DFT results

According to r²SCAN+rVV10, CsLiMn₂As₂ (P4/nmm) has a density of 4.86 g/cm³, an energy above competing phases of 22 meV/atom and a cohesive energy of 3.24 eV/atom.
According to r²SCAN+U, Mn₃Br₅ (P2₁/m) has a formation energy of -1.11 eV per atom.
At the r2SCAN level, Au2Ga3 (P63/mmc) shows a density of 10.67 g/cm³, an energy above competing phases of 1 meV/atom, a cohesive energy of 3.29 eV/atom and a states at Fermi level of 0.27 per eV per atom.
Experimentally, V2O5 (Pmmn) has a formation enthalpy of -370.6 kcal/mol (298.15 K). According to r2SCAN, V2O5 (C2) has a formation energy of -2.40 eV per atom.
According to r²SCAN+U, Li₇Mn₃O₃F₇ (P4/mmm) has a theoretical least direct gap of 2.99 eV.
At the r2SCAN level, WMoO₆ (P4mm) shows a density of 5.55 g/cm³, an energy above competing phases of 22 meV/atom and a cohesive energy of 6.00 eV/atom.
According to r²SCAN+U, Cs₃V₄F₁₂ (R3m) (remark: the magnetic order is undecided) has a net magnetic moment of 0.00 μB per atom.
According to r²SCAN+rVV10, Os₂SbO₆ (P3̄1m) has a volume of 10.9 Å³ per atom.
At the r2SCAN level, LiCrGe2O6 (C2/c) shows a shear modulus of 66 GPa and a Young's modulus of 166 GPa.
At the r2SCAN level, LuPt₂B (P6₂22) shows a net magnetic moment of 0.00 μB per atom.
According to HISS, Li₄₇N₁₁Te₇ (Cm) has a theoretical band gap by HISS of 3.65 eV and a theoretical excess of the least direct gap over the band gap by HISS of 0.09 eV.
At the HSE06 level, Cs₂SrF₄ (I4/mmm) shows a theoretical least direct gap of 7.65 eV and a density of 4.18 g/cm³.